DFT results

Task: estimate the MS-B86bl result for Zr3Si (space group Pm-3n, #223).
Answer: ΔH_f -0.34 eV atom⁻¹
In the lab, Zr3Si (P42/n) shows a formation enthalpy of -52 kcal/mol (single crystal, 298.15 K).

Task: estimate the SevenNet-0+D3(BJ) (machine-learned potential) result for MgCd3S2Se2 (space group Pm, #6).
Answer: ΔH_f -0.80 eV atom⁻¹

Task: estimate the PET-OMat-S (machine-learned potential) result for YCuAs (space group P-6m2).
Answer: ΔH_f -0.90 eV atom⁻¹

Q: What does DFT-LDA give for MgAgGaTe3 (space group Cm, #8)?
A: The ΔH_f is -0.39 eV atom⁻¹.

Q: What does PET-OMAD-S (machine-learned potential) give for Zr3Mo (space group Imma, #74) (remark: doubtful)?
A: The ΔH_f is 0.11 eV atom⁻¹.

Q: What does OFR2 give for AuSnSb (space group P213)?
A: The ΔH_f is -0.13 eV atom⁻¹.

Q: What does PET-OMat-S (machine-learned potential) give for Ag2Al7 (space group P-31m, #162)?
A: The ΔH_f is -0.01 eV atom⁻¹.

Task: estimate the r2SCAN meta-GGA result for SrCaLa2Pd4As4 (space group C2/m, #12).
Answer: ΔH_f -1.26 eV atom⁻¹

Task: estimate the DFT (PBEsol) result for TlCdRhBr6 (space group P312, #149).
Answer: ΔH_f -0.78 eV atom⁻¹

Q: What does AM05 give for MgBi2O6 (space group C2/m, #12)?
A: The ΔH_f is -0.96 eV atom⁻¹.

Q: What does r2SCAN meta-GGA give for Tl2Ti2O7 (space group C2/m, #12)?
A: The ΔH_f is -2.12 eV atom⁻¹.

Q: What does WC give for La2PtAu (space group R3m)?
A: The ΔH_f is -0.81 eV atom⁻¹.

Q: What does DFT (PBEsol) give for YZrCu2In2 (space group P-6m2, #187)?
A: The ΔH_f is -0.34 eV atom⁻¹.

Q: What does HSE06 hybrid DFT give for Ga3AlP3Sb (space group Amm2)?
A: The ΔH_f is -0.44 eV atom⁻¹.

Q: What does optB88-vdW give for MnFe2Ni (space group R-3m, #166) (remark: doubtful: it includes the strain energy of another functional's geometry)?
A: The ΔH_f is 0.19 eV atom⁻¹.

Q: What does r2SCAN meta-GGA give for CrRu3 (space group Pm-3m, #221)?
A: The ΔH_f is 0.18 eV atom⁻¹.